We ran r²SCAN+rVV10 on a film of SnF$_4$(001) on CuAlTe$_2$(110) and found that its ideal work of separation (W$_{sep}$) is 0.618 J/m², its minimum interfacial distance is 1.67 angstrom and its interfacial dipole is 2.28 eV.
We ran r²SCAN+rVV10 on a film of KF(100) on CaF$_2$(110), coincidence cell 2 and found that its ideal work of separation (W$_{sep}$) is 0.431 J/m², its minimum interfacial distance is 2.27 angstrom and its interfacial dipole is -0.354 eV.
When a film of SrTe(100) on BaMg$_2$Bi$_2$(10-11) is calculated with r²SCAN+rVV10, the ideal work of separation (W$_{sep}$) is 0.657 J/m², the minimum interfacial distance is 2.89 angstrom and the interfacial dipole is -0.323 eV.
When a film of Ni$_3$B(010) on ZnCN$_2$(110) is calculated with r²SCAN+rVV10 (remark: this method failed a lab check: work of separation), the ideal work of separation (W$_{sep}$) is 1.61 J/m².
When a film of W$_2$B(101) on NbB(111) is calculated with r²SCAN+rVV10, the ideal work of separation (W$_{sep}$) is 6.56 J/m², the minimum interfacial distance is 2.28 angstrom and the contact potential across the interface is 0.142 eV.
When a film of WSi$_2$(110) on SrTiO$_3$(110) is calculated with r²SCAN+rVV10 (remark: this method failed a lab check: work of separation), the ideal work of separation (W$_{sep}$) is 1.38 J/m².
When Fm-3m KCl(100) on F-43m NbRuSb(100) is calculated with r²SCAN+rVV10, the ideal work of separation (W$_{sep}$) is 0.640 J/m², the minimum interfacial distance is 2.56 angstrom and the interfacial dipole is -2.06 eV.
We ran r²SCAN+rVV10 on P63/mmc TaS2(0001) on Fm-3m ZrN(100) and found that its ideal work of separation (W$_{sep}$) is 2.02 J/m², its minimum interfacial distance is 2.63 angstrom and its contact potential across the interface is 3.94 eV.